Simulation summary

DFT-r2SCAN gives I₆KLaTl₂ in R3, No. 146 (remark: without LO-TO splitting) a highest zone-center phonon of 127 cm⁻¹. DFT-PBEsol predicts that AlB2P2As in I-4m2 (remark: without LO-TO splitting) has a highest zone-center phonon of 694 cm⁻¹. DFT-r2SCAN predicts that Na4H2O2BrCl in Pm (remark: without LO-TO splitting) has a highest zone-center phonon of 3772 cm⁻¹. DFT-r2SCAN gives hafnium diphosphide (HfP₂) in P4/nmm, No. 129 (remark: without LO-TO splitting) a highest zone-center phonon of 323 cm⁻¹. SevenNet-l3i5 (machine-learned potential) gives L21 Au₂HfIn (remark: without LO-TO splitting) a highest zone-center phonon of 119 cm⁻¹. DFT-r2SCAN predicts that half-Heusler GeIrNb in F4̄3m, No. 216 (remark: without LO-TO splitting) has a highest zone-center phonon of 221 cm⁻¹. DFT-r2SCAN predicts that PZn₂ in Fm3̄m, No. 225 (remark: without LO-TO splitting) has a highest zone-center phonon of 171 cm⁻¹. DFT-PBEsol gives GaIn3P3Sb in Cm (remark: without LO-TO splitting) a highest zone-center phonon of 307 cm⁻¹. MACE-MPA-0 (machine-learned potential) gives MgHfZn in P4/nmm (remark: doubtful: it relaxed to a cell whose proportions differ from the given one's by over 8%; without LO-TO splitting) a highest zone-center phonon of 218 cm⁻¹. DFT-r2SCAN predicts that cerium oxyselenide (Ce₂O₂Se) in P3̄m1, No. 164 (in the Yb₂O₂Se lattice) (remark: without LO-TO splitting) has a highest zone-center phonon of 410 cm⁻¹. DFT-PBEsol gives Cu₂Pt₃W in P4/mmm, No. 123 (remark: without LO-TO splitting) a highest zone-center phonon of 233 cm⁻¹. DFT-r2SCAN gives AuCu₂Zn in P4/mmm, No. 123 (remark: without LO-TO splitting) a highest zone-center phonon of 204 cm⁻¹.